Computed values

formula & case & method & remark & result \\
\hline
bare Cu(111) & RuO4 adsorbed on a full inhibitor layer of butylamine (bound by BuNH2 → C4H10N* + ½ H2; 6.1 per nm²), 1.48 nm² cell & r2SCAN+rVV10 & not checked against measurements; it binds more strongly between the inhibitors; the adsorbed precursor is ionized, so this holds only at about one per cell & molecular adsorption energy (negative if bound) -0.85 eV \\
interstitial H in amorphous Ga-Zn-O with an Ga/Zn atomic ratio of 1/5 & model 1 (150 atoms/cell) & DD-PBE0 + transition-state theory with r2SCAN prefactors & a learned potential made the glass; the activation energy is too high, to judge by measurements & log10 of the defect's diffusivity in cm²/s (at 100 °C, Fermi level at the conduction band minimum, with trapping at charge -1) -21.7; log10 of the defect's diffusivity in cm²/s (at 200 °C, Fermi level at the conduction band minimum, with trapping at charge -1) -17.2; log10 of the defect's diffusivity in cm²/s (at 300 °C, Fermi level at the conduction band minimum, with trapping at charge -1) -14.3; log10 of the defect's diffusivity in cm²/s (at 400 °C, Fermi level at the conduction band minimum, with trapping at charge -1) -12.3 \\
gas-phase EI fragmentation pathway LuOCl + e⁻ → LuCl + O⁺ + 2e⁻ & - & CCSD(T)//ωB97X-D3(BJ) & not checked against measurements & thermochemical threshold energy at 0 K 18.95 eV \\
gas-phase reaction RhCp(cod) + NH3 → Rh(NH2)(cod) + CpH & cod: 1,5-cyclooctadiene & ωB97M(2)//PBE0-D3(BJ) & not checked against measurements; the saddle lies below the separated products; the barrier from the reactants' complex may be much higher & activation enthalpy at 298 K (one step, from separated reactants) 168.5 kJ/mol \\